{"formula": "GaInO4Sr", "sg": "Imma", "xc": "SevenNet-l3i5 (machine-learned potential)", "frequency of the lowest Γ-point optical mode (negative values denote imaginary frequencies) [1/cm]": 100.2}
{"formula": "BiCs2Na", "sg": "P6_3/mmc", "xc": "PET-MAD-S 1.6 (machine-learned potential)", "frequency of the lowest Γ-point optical mode (negative values denote imaginary frequencies) [1/cm]": 28.33}
{"formula": "Mg3S2Te3Zn2", "sg": "Imm2", "xc": "PET-MAD-S 1.6 (machine-learned potential)", "frequency of the lowest Γ-point optical mode (negative values denote imaginary frequencies) [1/cm]": 36.56}
{"formula": "La2CoLiC", "sg": "P4/mmm", "xc": "HSE06", "frequency of the lowest Γ-point optical mode (negative values denote imaginary frequencies) [1/cm]": 41.30}